Simulation summary

formula	symmetry	expt.	functional	calculated least direct gap [eV]
LaGaO3	I4/mcm	LaGaO3 (orthorhombic perovskite, Pnma): band gap 4.4 eV	HSE06	5.05
HgWO4	C2/c	-	HSE06	4.06